Crystal & Space group & System & Functional & Remark & Result \\
\hline
cubic Si$_4$C$_3$Ge & #215 & +3% biaxial strain in the (001) plane, other dimensions held & DFT (r2SCAN) & doubtful: the k-mesh, or the interpolation on it, may be too coarse & density of electronic states g(E) within roughly 0.2 eV on either side of the Fermi level 0.093 states/eV per atom \\
tetragonal Sc$_4$PS$_4$ & #87 & - & DFT (r2SCAN) & - & density of electronic states g(E) within roughly 0.2 eV on either side of the Fermi level 0.284 states/eV per atom \\
orthorhombic La$_3$YBi$_4$ & #65 & +4.5% shear strain between [100] and [001] & r²SCAN+SOC & - & density of electronic states g(E) within roughly 0.2 eV on either side of the Fermi level 0.140 states/eV per atom; strain energy per atom 12.08 meV per atom; shear stress 2.443 GPa \\
tetragonal La$_2$ScAg & #99 & - & hybrid DFT (HSE06) & - & density of electronic states g(E) within roughly 0.2 eV on either side of the Fermi level 1.084 states/eV per atom; average electron speed at the Fermi level 3.105 10⁵ m/s; G$_{VRH}$ 17.57 GPa; VRH Young's modulus 45.47 GPa; elastic modulus C$_{11}$ 62.61 GPa; elastic modulus C$_{12}$ 23.32 GPa \\
rhombohedral ordered Sn$_{0.25}$Ge$_{0.75}$ & #166 & +3% uniaxial strain along [11-20], other dimensions held & DFT (PBEsol) & - & density of electronic states g(E) within roughly 0.2 eV on either side of the Fermi level 0.074 states/eV per atom; strain energy per atom 7.396 meV per atom; uniaxial tensile stress (negative in compression) 3.006 GPa \\
trigonal Ti$_3$Se$_4$Te$_2$ & #156 & on the lattice of Hf3Se4Te2 & r²SCAN+D3(BJ) & doubtful: the average over energy may be far from the value at the Fermi level itself, and can even change the other way & density of electronic states g(E) within roughly 0.2 eV on either side of the Fermi level 0.364 states/eV per atom \\
tetragonal EuMnCoP$_2$ & #119 & - & LDA+U & - & density of electronic states g(E) within roughly 0.2 eV on either side of the Fermi level 0.493 states/eV per atom; DOS spin polarization near E$_F$ 14.55 %; highest spin moment of any atom 6.684 μ_B \\
monoclinic GeSiC & #8 & - & rev-vdW-DF2 & - & density of electronic states g(E) within roughly 0.2 eV on either side of the Fermi level 0.124 states/eV per atom \\
cubic CrFe$_4$Co & #216 & - & DFT (r2SCAN) & - & density of electronic states g(E) within roughly 0.2 eV on either side of the Fermi level 0.928 states/eV per atom; DOS spin polarization near E$_F$ 82.05 %; highest spin moment of any atom 2.952 μ_B \\
hexagonal SrPd$_2$Al$_3$ & #191 & on the lattice of SrCu2Al3 & AM05 & - & density of electronic states g(E) within roughly 0.2 eV on either side of the Fermi level 0.603 states/eV per atom \\
SnSi4C3Ge2 & Cm & - & DFT-LDA & - & density of electronic states g(E) within roughly 0.2 eV on either side of the Fermi level 0.105 states/eV per atom \\
tetragonal disilicon carbide & #119 & - & DFT (r2SCAN) & - & density of electronic states g(E) within roughly 0.2 eV on either side of the Fermi level 0.112 states/eV per atom \\